Calculated properties

With DFT (r2SCAN), we obtain for the (331) surface of TaNiGa (F-43m) (no spin) (remark: may be polar) a surface energy of 2.66 J/m2.